MgCeRu₂P₂ (P3̄m1, #164) was studied in HSE06, where its ΔHf equals -0.9 eV per atom.